DFT results

the reactant complex of the gas-phase protolysis Ti(N(CH3)2)4 + H2O2 → Ti(N(CH3)2)3(OOH) + HN(CH3)2, singlet
functional: r2SCAN-D4//ωB97X-D3(BJ)
remark: not checked against measurements
enthalpy relative to the separated reactants at 298 K: -38.0 kJ/mol

product complex of the gas-phase ligand exchange Ta(N(CH3)2)5 + Al(CH3)3 → Ta(N(CH3)2)4(CH3) + Al(N(CH3)2)(CH3)2, S = 0
functional: r2SCAN-D4//ωB97X-D3(BJ)
remark: not checked against measurements
enthalpy relative to the separated reactants at 298 K: -75.6 kJ/mol